Computed values

We ran PBE on Al2As2InP (Imm2) (+2.4% biaxial strain in the (010) plane) and found that its energy relative to the unstrained cell is 11.46 meV/atom and its mean in-plane stress, positive in tension is 3.075 GPa.

We ran PBEsol on Ag3AuCu2Sn2 (Amm2) (-2.25% biaxial strain in the (001) plane) and found that its longest distance from Cu to its first shell of neighbours is 3.100 Å and its strain normal to the (001) plane is 3.308 %.

We ran PBE+U on CrO3RbTl2 (Pnma) and found that its lattice constant a is 7.455 Å, its lattice constant b is 7.103 Å and its lattice constant c is 11.21 Å.

When AlB2Sb3 (Fmm2) is calculated with LDA, the volume is 24 Å³ per atom.

We ran PBEsol on As2CaGaLi (P3m1) (-3.6% biaxial strain in the (0001) plane) and found that its energy relative to the unstrained cell is 21.96 meV/atom and its mean in-plane stress, positive in tension is -4.862 GPa.

When Al3As3GaSb (Imm2) is calculated with PET-OMat-S (machine-learned potential), the volume is 25 Å³ per atom.

When cubic gallium phosphide (-1.2% biaxial strain in the (001) plane) is calculated with RPBE+D3 (remark: doubtful), the electron effective mass is 0.31 electron masses. In experiments on unstrained GaP (zincblende, F-43m), the electron mass is 0.35 m_e.

When TiPtNi2Si4 (Pm) is calculated with PBEsol, the density of states within about 0.2 eV of the Fermi level is 0.478 states/eV per atom.